the SiO₂(001) (P4₁2₁2)/cubic PbF₂(111) heterojunction was studied in r2SCAN+rVV10 with HSE06 band edges, where its valence band offset Ev(SiO₂) − Ev(PbF₂) equals -1.26 eV.